formula  symmetry  system  theory  remark  reduction of the lattice thermal conductivity at 300 K [%]  added thermal resistivity at 300 K [m K/kW]
cubic diamond (C)  -  lanthanum on a lattice site (La_C), charge state +1, free-carrier scattering neglected, defect concentration 1 × 10²⁰ cm⁻³  HSE06 (partly with r2SCAN force constants) + T-matrix and Boltzmann transport  the same calculation in r2SCAN missed its lab check on dopants that give free carriers; from a small supercell, whose images affect the defect strongly  85  2.1
4H-SiC  -  substitutional iron on the silicon site (Fe_Si), polytype 4H, Si h-site, defect charge -1, spin 2S = 5, no carrier-phonon scattering, N_def = 1×10²⁰ cm⁻³, orientational average  HSE06 (partly with r2SCAN force constants) + T-matrix and Boltzmann transport  the same calculation in r2SCAN missed its lab check on dopants that give free carriers; the defect's scattering is probably a little low; leaves out scattering by the defect's spin or reorientation  49  2.0
rock-salt MgO  -  oxygen monovacancy (V_O), charge state +2, free-carrier scattering neglected, defect concentration 1 × 10²⁰ cm⁻³  PBEsol (partly with r2SCAN force constants) + T-matrix and Boltzmann transport  the same calculation in r2SCAN missed its lab check on dopants that give free carriers; the defect's scattering is probably a little low; a lower structure may have been missed; this charge state may not be the stable one  22  5.4
zinc-blende InP  F-43m  Zr on In's site, charge +1, no free-carrier scattering, 1e20 defects/cm³  r2SCAN + T-matrix and Boltzmann transport  this method missed its lab check on dopants that give free carriers; the defect's scattering is probably a little low  52  17
monoclinic HfO2  -  substitutional tin on the hafnium site (Sn_Hf), q = -2, defect density 1×10²⁰ cm⁻³, without phonon-carrier scattering, orientational average  HSE06 (partly with r2SCAN force constants) + T-matrix and Boltzmann transport  the same calculation in r2SCAN missed its lab check on dopants that give free carriers; the defect's scattering is probably a little low; the host's anharmonic force constants fit less well than usual  17  16
monoclinic Ga2O3  -  substitutional magnesium on the gallium site (Mg_Ga), Ga_oct site, charge state -1, n_def = 1 × 10²⁰ cm⁻³, scattering by free carriers not included, isotropic average  PBEsol (partly with r2SCAN force constants) + T-matrix and Boltzmann transport  the same calculation in r2SCAN missed its lab check on dopants that give free carriers; the defect's scattering is probably a little low; probably a little high, from the phonon mesh  4.3  2.6
cubic In2O3  -  substitutional fluorine on the oxygen site (F_O), charge state +1, free-carrier scattering neglected, defect concentration 1 × 10²⁰ cm⁻³  PBEsol (partly with r2SCAN force constants) + T-matrix and Boltzmann transport  the same calculation in r2SCAN missed its lab check on dopants that give free carriers; the defect's scattering is probably a little low; the change in the bonds probably reaches beyond the atoms calculated  2.8  2.2
Si-I  -  interstitial zinc (Zn_i), 1 × 10²⁰ neutral defects per cubic centimeter  r2SCAN + T-matrix and Boltzmann transport  this method missed its lab check  54  7.1
alpha-Al2O3  R-3c  Au on Al's site, charge +2, no free-carrier scattering, 1e20 defects/cm³, averaged over directions  HSE06 (partly with r2SCAN force constants) + T-matrix and Boltzmann transport  the same calculation in r2SCAN missed its lab check on dopants that give free carriers; the defect's scattering is probably a little low; may not be converged in the phonon mesh  36  15